First-principles data

* Pb2SnSe2Te (Immm, no. 71): MACE-MPA-0 (machine-learned potential) compression modulus 41 GPa
* GaIn2N3 (Imm2, no. 44): DFT-PBEsol compression modulus 150 GPa
* CuNiCo10 (P3m1, no. 156): MACE-MPA-0 (machine-learned potential) compression modulus 193 GPa
* InBAs2 (P-4m2, no. 115): PET-OMat-S (machine-learned potential) compression modulus 74 GPa